First-principles data

r²SCAN predicts that an O atom (bonded to 1 In, 1 Ga and 1 Zn; 3.23 Å from the defect) at interstitial H (charge +1; as a hydroxyl; nearest metals Ga at 2.5 Å, Zn at 2.5 Å, Zn at 2.7 Å, Ga at 2.8 Å and Ga at 3.0 Å) in amorphous InGaZnO4 (a-InGaZnO4) (remark: not checked against measurements; a learned potential made the glass; includes a lasting rearrangement of the glass; without the cell's charged background, about 0.2 eV higher per unit of positive charge; with the core hole its sign may differ) has an initial-state O 1s binding-energy shift (relative to its element's mean in the defect-free film) of -0.29 eV and an initial-state O 1s binding-energy shift (relative to the same atom without the defect) of -0.01 eV.